Calculated properties

[r2SCAN+rVV10] (331)-oriented D03 Ta₃W surface: surface energy = 3.35 J/m²
[r2SCAN meta-GGA] HgZnSe2 [I-42d]: density = 6.81 g/cm³, energy above competing phases = 9 meV/atom, cohesive energy = 2.29 eV/atom
[HSE06+D3] CuBe2GaTe4 [I-42m]: magnetic moment = 0.00 μB per atom
[HSE06 with spin-orbit coupling] orthorhombic bismuth indium telluride BiInTe [Pnma]: band gap by HSE06 with spin-orbit coupling = 0.34 eV, inversion energy by HSE06 (negative if inverted) = 0.39 eV
[r2SCAN meta-GGA] (01-12)-oriented rhombohedral titanium carbide Ti₈C₅ surface [R-3m]: adsorption energy of whole H2O in r2SCAN = -0.82 eV
[r2SCAN+U] Mn3ClF5 [Cmmm]: magnetic moment = 0.00 μB per atom
[r2SCAN meta-GGA] triclinic Sb₁₇S₂₇ [P1] (remark: the magnetic order is undecided): magnetic moment = 0.02 μB per atom
[r2SCANh] triclinic Cd₈Sn₄Ge₄BiP₁₅ [P1]: computed band gap with spin-orbit coupling = 1.09 eV, density = 4.97 g/cm³, energy above competing phases = 27 meV/atom